We ran PBEsol on Dy-substituted GaN in the rocksalt structure (Dy cation-site fraction 33.3%) (zero stress, one Ga<sub>32</sub>Dy<sub>16</sub>N<sub>48</sub> special quasirandom structure (SQS)) (remark: not checked against measurements) and found that its a lattice parameter is 4.558 Å.
When the gas-phase reaction SiCl3CH3 → SiCl2CH2 + HCl is calculated with r²SCAN+rVV10//PBE0-D3(BJ) (remark: the same calculation in ωB97M-V missed its lab check on main-group barriers; the saddle lies below the separated products), the enthalpy of activation at 298 K for a single step is 326.0 kJ mol⁻¹.
We ran rev-vdW-DF2 on the reaction CH2OH* → CH2* + OH* on Rh(211) (remark: this method missed its lab check) and found that its E<sub>TS</sub> − E<sub>IS</sub>, with the adsorbed reactant as initial state is 0.85 eV.
When the gas-phase reaction Al(N(CH3)2)3 → Al(CH3NCH2)(N(CH3)2)2 + H is calculated with rev-vdW-DF2//PBE0-D3(BJ) (remark: not checked against measurements), the enthalpy change for the reaction at 298 K is 368.0 kJ mol⁻¹.
When BaMg4Si3 (P4/mmm) (r2SCAN structure) is calculated with HSE06 + Boltzmann transport with a constant relaxation time (remark: the same calculation in r2SCAN missed its lab check on Hall coefficients for a constant mean free path; its Fermi surface is small, so slight doping could change this greatly), the ordinary low-field Hall coefficient R<sub>H</sub> for B ∥ a at 295 K (negative for electrons) is 104 ×10⁻¹⁰ m³/C, the low-field ordinary Hall coefficient R<sub>H</sub> at 295 K for B ∥ c is -131 ×10⁻¹⁰ m³/C and the orientationally averaged weak-field ordinary Hall coefficient at 295 K is 25.9 ×10⁻¹⁰ m³/C.
We ran PBE0-D3(BJ)/SMD//B3LYP-D4 with 12 explicit outer waters on the aqueous half-reaction [VO2Cl(OH)]⁻ + H2O + e⁻ ⇌ [VOCl(OH)3]²⁻ (remark: the method's mean absolute error on like measurements is 0.19 V) and found that its E° vs SHE is 0.10 V.
When Pca2₁ ZrO<sub>2</sub> with 6.25% Gd on cation sites, compensated by vacancies on 1.56% of O sites ((111) thin film, in-plane biaxial strain +1%, one Zr<sub>30</sub>Gd<sub>2</sub>O<sub>63</sub> quasirandom supercell, homogeneous ferroelectric switching along the polar/spacer layer-exchange path) is calculated with LDA (remark: the same calculation in r2SCAN+rVV10 missed its lab check; real films switch at far lower fields), the homogeneous-switching coercive field from the path's steepest slope, forward is 6.1 MV/cm and the intrinsic coercive field for backward switching, from the steepest slope of the energy path is 5.0 MV/cm.
We ran RPBE//r²SCAN+rVV10 on the reaction N (adatom) + Ge (top layer) → N (top layer) + Ge (adatom) (an adatom's exchange into the top layer) on 2×1-reconstructed clean Ge(001) (2.56 nm² supercell) (remark: not checked against measurements) and found that its Δ<sub>r</sub>E is -0.12 eV.
When the loss of H from cyclo[CH<sub>2</sub>CHCHCHCHCH](a) to yield C<sub>6</sub>H<sub>6</sub>(a) + H(a) on Cu(111) is calculated with RPBE//rev-vdW-DF2, the E<sub>TS</sub> − E<sub>IS</sub>, with the adsorbed reactant as initial state is 0.38 eV.
We ran rev-vdW-DF2 on the reaction Hf(N(CH3)2)N* → Hf(N(CH3)2)* + N* on Hf/N-terminated HfN(100) (remark: this method missed its lab check; the program warned about an electronic state; the saddle has no imaginary mode on a rigid slab; the top lies below the separated reactants or products) and found that its E<sub>TS</sub> − E<sub>IS</sub>, with the adsorbed reactant as initial state is 2.67 eV.
When dissociative ionization of gaseous ScCl<sub>2</sub>(NCO) to ScCl<sub>2</sub>⁺ + NCO + 2e⁻ by electron impact is calculated with PBE0-D3(BJ)//ωB97X-D3(BJ) (remark: not checked against measurements), the thermodynamic threshold energy at 0 K is 12.27 eV.
When the reaction CH3C* + O* → CH2C* + OH* on Ir(211) is calculated with harmonic transition-state theory on r²SCAN+rVV10//rev-vdW-DF2 (remark: the same calculation in rev-vdW-DF2 missed its lab check on barriers), the log₁₀(k<sub>1</sub>/s⁻¹), forward step, per site with θ = 1 for each adsorbed reactant, T = 200 °C is -0.2, the log₁₀(k<sub>1</sub>/s⁻¹), forward step, per site with θ = 1 for each adsorbed reactant, T = 300 °C is 2.0, the log₁₀(k<sub>1</sub>/s⁻¹), forward step, per site with θ = 1 for each adsorbed reactant, T = 400 °C is 3.5 and the log10 k<sub>b</sub> (s⁻¹ per site, unit coverages) at 300 °C is 2.5.